Calculated properties

orthorhombic MnNiF₄ (Cmmm, no. 65)
functional: PBE+U
largest spin moment on one atom: 4.469 μB

sigma-Ni₂P₂O₇, ε_biax = +2% in the (001) plane, all other strains zero
functional: HSEsol
remark: not the ground state
largest spin moment on one atom: 1.765 μB

tetragonal CuSnO₂ (I4mm, no. 107)
functional: PBE+D3(BJ)
remark: doubtful
largest spin moment on one atom: 0.129 μB

orthorhombic V₇CrAs₂P₄ (Cmcm, no. 63)
functional: PBE
largest spin moment on one atom: 0.000 μB

rhombohedral PbFe₂SnO₆ (R3, no. 146), applied [1-100]–[11-20] shear of +4.5%
functional: PBE
largest spin moment on one atom: 3.745 μB
energy relative to the unstrained cell: 4.548 meV/atom
shear stress: 2.610 GPa

Na2Mn2O3 (P43212)
functional: PBE+U
largest spin moment on one atom: 4.500 μB

La8Ni3MnO17 (C2)
functional: r²SCAN
largest spin moment on one atom: 3.060 μB

orthorhombic Eu₂Zn₅Sb (Cmcm, no. 63)
functional: PBE+U
largest spin moment on one atom: 6.740 μB

Fe2IrPd (P4/mmm), +1.6% biaxial strain in the (001) plane
functional: revPBE
largest spin moment on one atom: 2.988 μB

orthorhombic Sr₂CoAlO₅ (Ima2, no. 46)
functional: PBE+U
largest spin moment on one atom: 2.940 μB

MnI2 (P-3m1), at 4 GPa
functional: LDA
remark: not the ground state
largest spin moment on one atom: 4.331 μB
observed: MnI2 (trigonal, P-3m1) at ambient pressure: ordered moment = 4.6 μB (for Mn, 1.3 K)

cubic Ba₂ZrMoO₆ (Fm-3m, no. 225), -3.6% [111] uniaxial strain, lateral dimensions fixed
functional: LDA
remark: doubtful
largest spin moment on one atom: 0.000 μB